Computed values

Q: What does r2SCAN give for a Zn atom (bonded to 4 O at 1.87 to 2.02 Å) in low-density amorphous InGaZnO4 (5.53 g/cm³) (no defects, quench #1) (remark: such values missed their lab check; a learned potential made the glass)?
A: The quadrupole coupling C_Q of ⁶⁷Zn is -19.0 MHz and the field-gradient asymmetry η is 0.52.